Calculated properties

Ba2AgIrS4 (space group C2/m), 1 + 1 superlattice
functional: PET-MAD-S 1.6 (machine-learned potential)
ΔE_f: -1.23 eV atom⁻¹

AgAl₂S₃Br (space group Cm, monoclinic)
functional: PBEsol
ΔE_f: -0.91 eV atom⁻¹

TiRhCu₂Ni₂ (space group Imm2, orthorhombic), 1/1 SL
functional: r2SCAN
ΔE_f: -0.23 eV atom⁻¹

MgZnSn2Sb4 (space group I-4), 1 + 1 superlattice
functional: SevenNet-0 (machine-learned potential)
ΔE_f: -0.10 eV atom⁻¹